Simulation summary

With MVS, we obtain for Co4Si (I4/m) (no spin) a DOS within ~0.4 eV of EF of 1.605 states/eV per atom.

With HSE06 hybrid DFT, we obtain for the Ta-Ag compound TaAg5 (C2/m) a volume of 17.5 Å^3/atom.

Calculations on indium tantalum fluoride (InTaF6) (R-3) with DFT (PBEsol) yield an E_f of -2.89 eV per atom.

Calculations on Ta2RhAuCo2Cd2 (P-4m2) (+1% biaxial strain in the (110) plane) with PET-OMat-S (machine-learned potential) yield an elastic strain energy of 2.512 meV per atom and a direction-averaged in-plane stress σip (positive for tension) of 2.520 GPa.